Formula & Case & Functional & Remark & ²H quadrupole coupling constant C_Q [MHz] & Asymmetry η$_{Q}$ of the quadrupole coupling tensor \\
\hline
amorphous InGaZnO4 & H atom (neighbours In at 1.89 Å (which has 5 O), In at 1.90 Å (5 O); nearest O at 2.68 and 2.73 Å) at interstitial H (charge -1; as H on metal; nearest metals In at 1.9 Å, In at 1.9 Å, Ga at 2.8 Å, Ga at 2.8 Å and Zn at 3.2 Å) & HSE06 on r2SCAN geometries & such values missed their lab check, which had only other elements; a learned potential made the glass; usually not the lowest form at this charge; includes a lasting rearrangement of the glass & 0.071 & 0.14 \\